First-principles data

Compound	Space group	System	Theory	Result
trigonal GaGeInTe₃	#156	-	DFT (PBEsol)	length of lattice vector a 4.254 Å; length of lattice vector c 10.15 Å
monoclinic As₂Ca₂Pt	#12	-	r2SCAN meta-GGA	length of lattice vector a 10.63 Å; unit-cell parameter b 4.362 Å; length of lattice vector c 10.80 Å; density 6.272 g/cm3; average distance from each atom to its closest neighbor 2.680 Å; lattice angle β of the conventional cell 116.0 °
tetragonal GeS₃Sc₄	#139	-	r2SCAN meta-GGA	length of lattice vector a 5.291 Å; length of lattice vector c 10.60 Å; density 3.903 g/cm3; average distance from each atom to its closest neighbor 2.641 Å; minimum distance between any two atoms 2.634 Å
FrRhF6	R-3	-	r2SCAN meta-GGA	length of lattice vector a 7.923 Å; length of lattice vector c 8.094 Å; density 4.981 g/cm3; average distance from each atom to its closest neighbor 2.033 Å; minimum distance between any two atoms 1.869 Å
hexagonal Ag₄SrZn	#187	substitutional copper impurity at the silver site (Cu_Ag) (8-fold site), on 1 of 24 sublattice sites	r2SCAN meta-GGA	length of lattice vector a 5.755 Å; length of lattice vector c 4.380 Å; average nearest-neighbor distance at the 8-coordinate dopant site 2.706 Å; relative variation of the volume per atom -0.939 %
V7Pt	Im-3m	Pd substituting for Pt, 1 in 4	r2SCAN meta-GGA	length of lattice vector a 5.976 Å; average nearest-neighbor distance at the 8-coordinate dopant site 2.592 Å; relative variation of the volume per atom 0.023 %
rhombohedral AtBaBiSr	#160	-	r2SCAN meta-GGA	length of lattice vector a 5.056 Å; length of lattice vector c 24.85 Å
thortveitite-type In2Ge2O7	C2/m	Ta substituting for Ge, 1 in 8	r2SCAN meta-GGA	length of lattice vector a 6.713 Å; unit-cell parameter b 8.898 Å; length of lattice vector c 4.999 Å; average nearest-neighbor distance at the 4-coordinate dopant site 1.860 Å; relative variation of the volume per atom 2.317 %